## ordered Hf<sub>0.5</sub>Zr<sub>0.25</sub>Ti<sub>0.25</sub>O<sub>2</sub> (Pmm2, #25)
PBEsol results
m<sub>h</sub>* (harmonic average over directions): 2.618 m_0